{"formula": "A15 SnMo3", "xc": "HSE12", "electronic density of states near the Fermi level (within about 0.2 eV) [states/eV per atom]": 0.439}
{"formula": "Ru6GeSi2", "sg": "P-62m", "case": "on the lattice of Pd6GeSi2", "xc": "HSE06", "electronic density of states near the Fermi level (within about 0.2 eV) [states/eV per atom]": 0.510, "spin polarisation near the Fermi level [%]": -20.07, "maximum local spin moment [μB]": 1.059}
{"formula": "Zr2GeC", "sg": "#160", "xc": "HSE06", "electronic density of states near the Fermi level (within about 0.2 eV) [states/eV per atom]": 0.353, "mean Fermi velocity ⟨vF⟩ [10⁵ m/s]": 6.502, "Voigt–Reuss–Hill shear modulus [GPa]": 97.44, "isotropic Young's modulus in the Voigt–Reuss–Hill (VRH) scheme [GPa]": 240.1, "second-order elastic constant C11 [GPa]": 278.7, "second-order elastic constant C12 [GPa]": 77.45}
{"formula": "CuNiY", "sg": "#187", "xc": "PBEsol", "electronic density of states near the Fermi level (within about 0.2 eV) [states/eV per atom]": 0.688, "mean Fermi velocity ⟨vF⟩ [10⁵ m/s]": 3.970, "ħω_p (directional average) [eV]": 4.571, "Drude plasma frequency for light polarized in the basal plane [eV]": 4.825, "ħω_p,c [eV]": 4.017, "product of resistivity and electron mean free path, averaged over directions [10⁻¹⁶ Ω m²]": 11.12}